Computed values

cubic Pb$_{2}$SnTiO$_{6}$ (space group #225), -0.75% biaxial strain in the (001) plane
functional: PET-MAD-S 1.6 (machine-learned potential)
average volume per atom: 12.7 Å^3/atom